Simulation summary

SrAl4O7 (C2/c), Nb substituting for Sr, 1 in 4 by DFT (r2SCAN) → total spin magnetic moment of the cell 3 Bohr magnetons, largest local spin magnetic moment μ_spin 1.773 Bohr magnetons
tetragonal TiCu2Ag2S4 (I-42m, No. 121), Al on the Ti site, 1 of 4 replaced by r²SCAN+D3(BJ) (remark: doubtful: the moment doesn't fit the electron count, so bands are partly filled on this k-mesh) → total spin magnetic moment of the cell 0.851 Bohr magnetons, largest local spin magnetic moment μ_spin 0.086 Bohr magnetons
monoclinic LaTeO4F (C2/m, No. 12), neutral Te vacancy, supercell of 28 atoms by PBEsol+SOC → total spin magnetic moment of the cell 1.996 Bohr magnetons, largest local spin magnetic moment μ_spin 0.829 Bohr magnetons, largest single-atom μ_orb (magnitude) 0.001 Bohr magnetons
PdNa2Cl6, neutral antisite Na on the Pd sublattice in a sheet, supercell of 36 atoms by optB86b-vdW → total spin magnetic moment of the cell 3 Bohr magnetons, largest local spin magnetic moment μ_spin 0.297 Bohr magnetons
double perovskite TaAlSr2O6 (Fm-3m, No. 225), Cd on the Ta site, 1 of 4 replaced by AM05 (remark: doubtful: the moment doesn't fit the electron count, so bands are partly filled on this k-mesh) → total spin magnetic moment of the cell 2.782 Bohr magnetons, largest local spin magnetic moment μ_spin 0.266 Bohr magnetons
rhombohedral ZrMnY2S6 (R3, No. 146), neutral S vacancy (site 2 of 2), supercell of 30 atoms by DFT (PBEsol) → total spin magnetic moment of the cell 13 Bohr magnetons, largest local spin magnetic moment μ_spin 4.015 Bohr magnetons
hexagonal Gd2O3 (P-3m1, No. 164), Na on the Gd site, doped with 16.7% sodium by DFT (r2SCAN) → total spin magnetic moment of the cell 33 Bohr magnetons, largest local spin magnetic moment μ_spin 6.880 Bohr magnetons
chalcopyrite CdGeAs2 (I-42d, No. 122), Fe on the Ge site, 1 of 8 replaced by DFT (r2SCAN) → total spin magnetic moment of the cell 4 Bohr magnetons, largest local spin magnetic moment μ_spin 3.317 Bohr magnetons
orthorhombic ZnCdMgSe3 (Imm2, No. 44), neutral Cd vacancy, supercell of 30 atoms by DFT (PBEsol) (remark: doubtful) → total spin magnetic moment of the cell 0.148 Bohr magnetons, largest local spin magnetic moment μ_spin 0.151 Bohr magnetons
monoclinic InKCs2Br4 (P2/m, No. 10), neutral K self-interstitial, supercell of 32 atoms by DFT (r2SCAN) → total spin magnetic moment of the cell 1 Bohr magnetons, largest local spin magnetic moment μ_spin 0.128 Bohr magnetons
orthorhombic Sn2CaO5 (Cmcm, No. 63), neutral Sn vacancy, supercell of 48 atoms by AM05 → total spin magnetic moment of the cell 2 Bohr magnetons, largest local spin magnetic moment μ_spin 0.729 Bohr magnetons
Na2Te3Mo3O16 (C2), neutral O vacancy (site 6 of 8), 24-atom cell by DFT (r2SCAN) → total spin magnetic moment of the cell 0.000 Bohr magnetons